We ran B3LYP on cubic cesium germanium tribromide and found that its calculated bandgap energy is 2.0 eV.

When Ta2Pt in I4/mmm is calculated with r²SCAN, the lowest optical phonon frequency at Γ (imaginary shown as negative) is 101.8 cm⁻¹.

When Li5In4 in P-3m1 is calculated with HSE06, the electronic density of states near the Fermi level (within about 0.2 eV) is 0.146 states/eV per atom.

We ran PET-OMat-S (machine-learned potential) on Hg3Se2Te in P3m1 and found that its ΔEf is -0.2 eV per atom.